Compound & Symmetry & Case & Theory & Remark & Result \\
\hline
otherwise clean Ge(001)-2×1 & - & band of the Ge-H stretch of GeH bonded to three Ge (one mode per cell) at the reacting site before the step I* + H* → HI(g) (at facing atoms of two dimer rows (Ge-I and Ge-H)), 2.6 nm² cell & r2SCAN+rVV10 & - & mean bond distance of the stretching bonds 1.536 Å; axial component of the bond's Cartesian interatomic force constant 15.5 eV/Å² \\
cubic C & #227 & ruthenium substitutional, neutral & PBEsol (partly with r2SCAN force constants) + T-matrix and Boltzmann transport & the same calculation in r2SCAN missed its lab check; from a small supercell, whose images affect the defect strongly & 300 K lattice thermal conductivity at a defect density of 1E17 cm-3 2280 W/(m K); lattice thermal conductivity at room temperature for a defect concentration of 1 × 10¹⁸ cm⁻³ 2140 W/(m K); k$_{L}$ (300 K, defect conc. 1e19 cm⁻³) 1530 W/(m K); phononic thermal conductivity at room temperature with 1 × 10²⁰ defects per cubic centimeter 537 W/(m K) \\
gaseous ZnH(OiPr) & - & name: hydrido(isopropoxo)zinc & ωB97M-V//ωB97X-D3(BJ) & not checked against measurements; the ion is at best metastable & EA_adiab -0.08 eV; vertical detachment energy (VDE) of the anion 0.85 eV \\
zincite (ZnO) & - & arsenic incorporated on the zinc sublattice, charge +3, no free-carrier scattering, 1e20 defects/cm³, averaged over directions & r2SCAN + T-matrix and Boltzmann transport & this method missed its lab check on dopants that give free carriers; the defect's scattering is probably a little low & lattice thermal conductivity κ$_{L}$ at room temperature for a boundary mean free path of 20 nm 7.53 W/(m K); lattice thermal conductivity κ$_{L}$ at room temperature for a boundary mean free path of 100 nm 12.3 W/(m K); lattice thermal conductivity κ$_{L}$ at room temperature for a boundary mean free path of 1000 nm 18.7 W/(m K) \\
a-InGaZnO (In:Ga:Zn = 4:2:3) & - & O atom (bonded to 3 In and 1 Zn; to 3 In without the defect; 2.54 Å from the defect) at an O vacancy holding one H (charge +1; as H on metal; the missing O was bonded to 1 In, 1 Ga and 1 Zn; nearest metals Ga at 2.0 Å, Zn at 2.0 Å, In at 2.2 Å, In at 3.2 Å and In at 3.3 Å) & DFT-r2SCAN & not checked against measurements; a learned potential made the glass; includes a lasting rearrangement of the glass; without the cell's charged background, about 0.2 eV higher per unit of positive charge; with the core hole its sign may differ & O 1s XPS binding energy shift (initial-state approximation) referenced to the mean of all O sites in the defect-free film 0.71 eV; initial-state ΔBE(O 1s) vs. the same atom without the defect 0.90 eV \\
β-Si$_{3}$N$_{4}$ & - & nitrogen interstitial, net spin 0 μB at charge -1 and 1 μB at charge -2, in a metastable form at charge -1 & HISS & one charge is never the lowest (negative U); such values missed their lab check & relaxation energy in charge state -1, from the equilibrium geometry of charge state -2 2.69 eV; Huang–Rhys factor for lattice relaxation after the charge-state change -2 → -1, evaluated in charge state -1 51; effective vibrational energy ħΩ of the charge -1 state along the -1/-2 configuration coordinate 50 meV; effective vibrational energy ħΩ of the charge -2 state along the -1/-2 configuration coordinate 62 meV; emission FWHM at 0 K for hole capture in charge state -2 0.68 eV \\
Na$_{2}$Si$_{2}$O$_{5}$ (amorphous) & - & reaction Si-O + H2O → Si-OH + H-O of one molecule with one Si-O bond, at one 1.57 Å bond picked for a low transition state, with the attacked Si bonded to 4 O, and the leaving O to 1 Si and 3 Na at angles of 92°, 100° and 147° to the bond, with the molecule beside it, before it reacts & r2SCAN+rVV10 & a learned potential made the glass; other bonds change too & partial charge of the attacked silicon from Bader analysis 3.22 e; net atomic charge of the leaving O from Bader analysis -1.60 e; net Bader charge on the reacting molecule's O -1.33 e; Bader charge of the transferred hydrogen 0.64 e \\
dissociative electron attachment to gas-phase WO$_{2}$Cl yielding WOCl⁻ + O & - & - & B2GP-PLYP-D3(BJ)//ωB97X-D3(BJ) & not checked against measurements; a ground state's spin is unsure & minimum energy thermochemically required for the reaction at 0 K 5.45 eV \\
amorphous In-Ga-Zn oxide (In:Ga:Zn = 10:1:1) & - & O atom (neighbours In at 2.15 Å (which has 3 O), In at 2.17 Å (5 O), In at 2.19 Å (5 O), In at 2.37 Å (6 O); 2.45 Å from the defect) at an O vacancy (charge 0; the missing O was bonded to 3 In; nearest metals In at 1.5 Å, In at 1.9 Å, In at 2.6 Å, In at 3.0 Å and In at 3.5 Å) & r2SCAN with a full core hole & such values missed their lab check; a learned potential made the glass & O K-edge NEXAFS onset shift referenced to the same atom without the defect -0.26 eV; O K-edge XANES centroid shift (same atom, with defect minus without) -0.59 eV \\
the reaction RhH(PF3)2* → Rh(PF3)2* + H* on Rh(111) & - & - & rev-vdW-DF2 & - & TS Rh···H distance (bond cleavage) 2.36 Å; absolute value of the transition-state imaginary frequency, frozen slab 322 cm-1; net atomic Bader charges summed over the adsorbate in the transition state -0.15 e; zero-point energy correction to the forward activation energy -0.04 eV \\
a-InGaZnO$_{4}$ at a low density of 5.53 g/cm³ & - & In atom (bonded to 6 O; to 5 O without the defect; 3.66 Å from the defect) at an O vacancy (charge +2; the missing O was bonded to 1 In, 2 Ga and 1 Zn; nearest metals In at 2.4 Å, Ga at 2.5 Å, Zn at 2.5 Å, Ga at 2.7 Å and Ga at 3.3 Å) & HSE06 on r2SCAN geometries & such values missed their lab check, which had only other elements; a learned potential made the glass & nuclear quadrupole interaction constant C_Q(¹¹⁵In) -150 MHz \\
gaseous Mo(N(CH3)2)Cl3 & - & - & PW6B95-D3(BJ)//ωB97X-D3(BJ) & the singlet is spin-contaminated, so the true gap may be twice this & singlet–triplet splitting E(S) − E(T) 25.0 kJ mol⁻¹ \\
the gas-phase oxidative addition RhCl(PF3) + NH3 → RhH(NH2)Cl(PF3) & - & - & PBE0-D3(BJ)//ωB97X-D3(BJ) & the same calculation in ωB97M-V missed its lab check on activation energies & enthalpy of the singlet transition state relative to the separated reactants at 298 K 4.9 kJ mol⁻¹ \\
F-doped amorphous Ga-Zn-O (one F_O, Ga:Zn = 5:1) & - & charge -1, as a fluoride ion, with two electrons trapped near it, with F bonded to Ga at 1.92 Å, Ga at 2.16 Å & DFT-r2SCAN & a learned potential made the glass; the ion has left its site, so it's more like an interstitial near a neutral vacancy & highest defect-mode frequency in the harmonic, fixed-host approximation 391 cm-1; net charge on that F (Bader partitioning) -0.80 e \\
W(110) (clean surface) & - & reaction Ta(NtBu)(NMe2)3 → C10H26N4Ta* + H* (by C-H scission; Ta(NtBu)(NMe2)3 = (tert-butylimido)tris(dimethylamido)tantalum) at a full inhibitor layer of (dimethylamino)trimethylsilane (bound by SiMe3(NMe2) → SiC5H14N* + ½ H2; 2.0 per nm²), 1.48 nm² cell & r2SCAN+rVV10 & not checked against measurements; the inhibitors move aside, over an unknown barrier & E$_{TS}$ − E(separated reactants) 0.67 eV; activation barrier from the adsorbed state 1.41 eV; ΔE$_{TS}$, inhibited minus uninhibited surface, each at its best site 4.70 eV; ΔE$_{r}$ for forming the adsorbed products from the non-interacting reactants -0.50 eV \\
cubic HfN & #225 & ruthenium incorporated on the hafnium sublattice & DFT-r2SCAN & - & net Bader charge of ruthenium -0.07 e; μ(Ru) 0.0 Bohr magnetons; defect relaxation volume 4.0 Å3; minimum Ru-N distance 2.04 Å; minimum Ru-Hf distance 2.52 Å \\
the gas-phase protolysis HfI4 + HCl → HfClI3 + HI & - & - & ωB97X-D3(BJ) & - & entropy of activation at 298 K with respect to the free reactants (singlet channel, 1 bar standard state) -127.4 J/(mol K); ZPVE term in the enthalpy barrier for the singlet channel with respect to infinitely separated reactants -5.3 kJ mol⁻¹ \\
gaseous Nb(OMe)3 & - & name: trimethoxoniobium & r2SCAN-D4//ωB97X-D3(BJ) & not checked against measurements & vertical ionization energy 5.45 eV; ionization energy (adiabatic) 5.41 eV; EA_adiab 0.21 eV; vertical detachment energy (VDE) of the anion 0.29 eV \\
bare, unpassivated (110) RuAl & - & C atom (bonded to 3 C, and to Ru of the surface) of intact adsorbed Pt(MeCp)Me3, coverage 1.00 per nm² & RPBE ΔSCF on r2SCAN+rVV10 geometries & its lab check passed, but had no case like this; partly dissociated, with a bond stretched by over 18%; at best metastable, as a reacted form is lower & C 1s core-level binding energy relative to E$_{F}$ (calibrated against one experimental peak) 284.21 eV \\
Y-doped wurtzite Al$_{0.67}$Sc$_{0.33}$N with Y on 8.33% of cation sites & - & stress-free, one quasi-random Al28Sc16Y4N48 cell, uniform polarization reversal through the layered hexagonal structure & DFT-PBEsol & - & P$_{s}$ along c (ΔP/2) 98.6 μC cm⁻² \\
fcc Cu(111) / ~10 Å melt-quenched Ti$_{3}$SiN$_{4}$ / fcc Cu(111) junction & - & mean of 3 small samples, listed from the bottom up, close-packed rows parallel, the two leads aligned & DFT-r2SCAN & this method missed its lab check; a learned potential made the glass & rigid work of separation at the weakest rigid cut 2.09 J/m²; relaxed work of separation at the weakest rigid cut 1.61 J/m² \\
α-Al2O3 & R-3c & interstitial H next to interstitial H, charge +2 & DFT-r2SCAN & - & net Bader charge of one oxygen atom located 2.4 Å from the centre of the defect -1.64 e; net Bader charge of one aluminum atom located 2.6 Å from the centre of the defect 2.51 e; net Bader charge of one aluminum atom located 3.0 Å from the centre of the defect 2.52 e; net Bader charge of one oxygen atom located 3.1 Å from the centre of the defect -1.69 e; net Bader charge of one oxygen atom located 3.2 Å from the centre of the defect -1.69 e; net Bader charge of one oxygen atom located 3.3 Å from the centre of the defect -1.69 e \\
H-terminated Si$_{0.5}$Ge$_{0.5}$(100)-(2×1) (one H per dimer atom) & - & band of the Ge-H stretch of GeH bonded to Ge and two Si (2 modes per cell), 1.2 nm² cell & rev-vdW-DF2 & one random arrangement of the alloy & intensity-weighted band centre (harmonic) 1974 cm-1 \\
4H-SiC (space group P6₃mc) in which Te replaces 2.78% of the C atoms (1.3×10²¹ cm⁻³) & - & periodic array of neutral dopants, site beside 4 Si (hexagonal), at the undoped r2SCAN lattice, site symmetry m, no spin-orbit coupling & TASK on r2SCAN geometries & not checked against measurements; another form is close in energy, and other methods may prefer it & relative conduction band velocity at E$_{F}$ assuming one electron per dopant (doped over undoped, with the dopant-array band-folding correction) 0.82; spectral weight retained by the unfolded CB at the energy that one electron per dopant would fill it to 60 %; Te character of the CB (at E$_{F}$ for 1 e⁻ per dopant) 4.9 %; replaced-atom character of the undoped conduction band at the energy corresponding to a filling of one electron per dopant 0.7 % \\